Calculated properties

shorted capacitor of polar (Pca21) Hf0.5Zr0.5O2 (001) on Ti-ended TiN(111) and under Ir(111), 8 cation planes thick, ordered alloy, rock-salt TiN and fcc Ir strained to fit the film, abrupt single-domain model, polarization counted from cubic fluorite, at the bottom electrode | spin-polarized r2SCAN+rVV10 on geometries relaxed without spin (remark: the same calculation in r2SCAN+rVV10 missed its lab check; the top electrode is strained by up to 6.9%; includes any change in the interface's bonding) | ferroelectric modulation of the electron barrier height (polarisation away from minus towards the electrode) 0.70 eV
Hf₂Si₂O₅N₂ (amorphous), reaction Si-N + HBr → Si-Br + H-N of one molecule with one Si-N bond, attack on Si bonded to 3 O and 1 N, at one 1.69 Å bond chosen for a low-energy TS, the leaving N linked to 1 Si and 3 Hf with angles of 95°, 97° and 138° to that bond | PBE0-D3(BJ) on r2SCAN+rVV10 geometries (remark: a learned potential made the glass; the molecule splits at another bond first; the attacked bond doesn't fully break) | calculated Γ-point band gap of the product supercell 5.01 eV
IrSi (Pnma), cleavage on the (010) plane, MnP-type structure, axes b < a < c, cut between atomic planes 1.63 Å apart, with Ir and Si outermost on both sides | PBEsol on rescaled r2SCAN geometries (remark: not checked against measurements; may be of another magnetic state) | relaxed W_sep (1×1 cell, total for the two surfaces) 4.34 J/m^2 | sum of the unrelaxed surface energies of the two cleavage faces (γ1 + γ2) 4.84 J/m^2 | critical stress σc for rigid cleavage, estimated at the r²SCAN peak-stress opening 30.7 GPa
polar orthorhombic (Pca21) Hf0.5Zr0.5O2 with Gd on 6.25% of the cation sites, Ti on 3.12% of the cation sites and compensating vacancies on 1.56% of the O sites, stress-free, one quasi-random Zr15Hf14Gd2TiO63 cell, single domain, axis 1 the long one and 3 along the polarization as counted from fluorite | r2SCAN+rVV10 (remark: not checked against measurements) | stress-form piezoelectric constant (e31) -1.42 C m⁻² | stress-form piezoelectric constant (e32) -1.45 C m⁻² | stress-form piezoelectric constant (e15) -0.16 C m⁻² | stress-form piezoelectric constant (e24) 0.74 C m⁻²
silicon (111) surface, initially bare with a (2×2) adatom and rest-atom structure, with 7.8 × 10¹⁴ Cl atoms/cm² adsorbed, removal of one surface atom as SiCl2(g), simulation cell with a 1.53 nm² cross-section parallel to the surface | HSE06//r2SCAN+rVV10 (remark: not checked against measurements; a rebuilt layer, which a real surface needn't reach; an upper bound) | removal energy at the easiest site found, with any ligands taken from the surface 3.23 eV
shorted thin-film capacitor of wurtzite-structured Al₀.₆₇Sc₀.₃₃N(0001) with Ti-terminated TiN(111) as top and bottom electrodes, 8 cation planes thick, ordered alloy with zigzag chains of the rarer cation, rock-salt TiN strained to fit the film, single domain, with Ga in place of all the outermost cations at its top interface, polarized toward the top interface, planes counted from the interface that the polarization points away from | r2SCAN+rVV10 (remark: not checked against measurements; the electrode is strained by up to 5.6%; an interface reacted) | average atoms-in-molecules (AIM) charge per cation in cation layer 1 2.15 e | average atoms-in-molecules (AIM) charge per cation in cation layer 2 2.24 e | average atoms-in-molecules (AIM) charge per cation in cation layer 3 2.24 e | average atoms-in-molecules (AIM) charge per cation in cation layer 4 2.24 e | average atoms-in-molecules (AIM) charge per cation in cation layer 5 2.24 e | average atoms-in-molecules (AIM) charge per cation in cation layer 6 2.24 e
H loss from cyclo[CCH(O)CH₂CH₂CCHCH₂CH₂]* to the surface, giving cyclo[CCCH₂CH₂CCH(O)CH₂CH₂]* + H*, on Ir(100) | RPBE//rev-vdW-DF2 (remark: not checked against measurements) | reaction energy with each species adsorbed separately -0.46 eV
NiO(iPr-dad) adsorbed on Ni(111), iPr-dad: 1,4-diisopropyl-1,4-diazabutadiene | r2SCAN+rVV10//rev-vdW-DF2 (remark: the same calculation in rev-vdW-DF2 missed its lab check; its magnetic state may differ from rev-vdW-DF2's) | ΔE_form, energy zero set by solid Ni and CH₄, NH₃, H₂O and H₂ gases 6.64 eV
amorphous Al2O3 on amorphous SiO2, O atom (bonded to 3 Al at 1.83 to 1.86 Å; 2.4 Å from the defect's centre; 4.7 Å into the amorphous Al2O3 from the interface) at an O vacancy (charge 0; 3.7 Å into the amorphous Al2O3 from the interface) in a stack | PBEsol ΔSCF on HSE06 geometries (remark: atoms' shifts narrowly missed their lab check; one small model of the interface) | ΔEB(O 1s) referenced to the average line position inside the a-Al₂O₃ layer without the defect -0.27 eV | O 1s initial-state shift with respect to the average binding energy in the interior of the amorphous Al₂O₃ without the defect 0.07 eV | final-state term in ΔEB(O 1s), taking the interior mean of the defect-free amorphous Al₂O₃ as zero -0.34 eV
the reaction Al(C2H5)* → Al* + C2H5* on Al-terminated NiAl(100) | rev-vdW-DF2 (remark: this method puts whole depositions too far uphill) | reaction energy with each species adsorbed separately -0.29 eV
a shorted capacitor of polar (Pca21) HfO2 (001) between N-ended WN(0001) electrodes, 8 cation planes thick, NiAs-type WN strained to fit the film, abrupt single-domain model, polarization counted from cubic fluorite | TASK on r2SCAN+rVV10 geometries (remark: not checked against measurements; the electrode is strained by up to 6.7%; an electrode reconstructed) | out-of-plane electric field Ez inside the film (negative if antiparallel to P) 20.0 MV/cm
GaAs, V_Ga-mediated Zn_Ga diffusion, path: the lowest for long-range travel, charge -4 | r2SCAN (remark: the pair may not be bound; a rival form or path lies close; this method missed its lab check) | lowest principal component of the activation elastic dipole tensor, transition state minus the orientation average of the ground state (positive if the crystal expands) -4.2 eV | middle eigenvalue of ΔP = P_saddle − ⟨P_ground state⟩, with ⟨ ⟩ the average over orientations (positive for lattice expansion) -0.1 eV | largest principal value of the saddle-point elastic dipole tensor relative to the orientationally averaged ground-state dipole tensor (positive for lattice expansion) 4.8 eV
α-cristobalite SiO2(101) with 4.9 single silanols per nm², reaction O-Cu(acac)* + H2O → O-Cu(OH)* + Hacac (co-reactant's ligand exchange; following O-H* + Cu(acac)2 → O-Cu(acac)* + Hacac; the grafted Cu is bonded to one O of the surface), 1.63 nm² cell | r2SCAN+rVV10 | zero-point vibrational energy (ZPVE) correction to the adsorption energy of the reactant before it reacts 0.13 eV | zero-point energy correction to the reaction energy from the separated reactants to the separated products 0.08 eV
hydroxylated monoclinic HfO2(-111), with 2.3 terminal OH and 2.3 bridging OH per nm², Cl atom (bonded to In, and to Hf of the surface; one of 2 alike) of intact adsorbed InCl3, coverage 0.76 per nm² | HSE06 ΔSCF on r2SCAN+rVV10 geometries (remark: not checked against measurements) | Cl 2p3/2 binding energy shift relative to Cl bonded to In in gas-phase InCl₃ -2.17 eV
the reaction SiH2F2* → SiH2F* + F* on Pt(111) | harmonic transition-state theory on optB88-vdW//rev-vdW-DF2 (remark: the same calculation in rev-vdW-DF2 missed its lab check on barriers; it probably has a faster way to split; only an estimate, as no saddle converged; a reactant or product has no intact minimum) | log10 of the reverse rate coefficient in s⁻¹ per surface site at 300 °C, for unit coverages of the reacting species 13.1
In-Ga-Zn oxide (amorphous, 4:2:3 metal atomic ratio), O atom (bonded to 3 In and 1 Zn; 3.06 Å from the defect) at an O vacancy with one H 2.2 Å away (charge -1; as H on metal; the missing O was bonded to 2 In and 2 Ga; the metals nearest to the vacant site are In at 1.5 Å, Zn at 1.7 Å, In at 2.3 Å, Ga at 2.8 Å and Ga at 3.7 Å) | LAK on r2SCAN geometries (remark: such values missed their lab check; a learned potential made the glass; metals trap two of the electrons, and in HSE06 such forms are almost never as stable as charge +1) | NQCC C_Q for ¹⁷O 1.86 MHz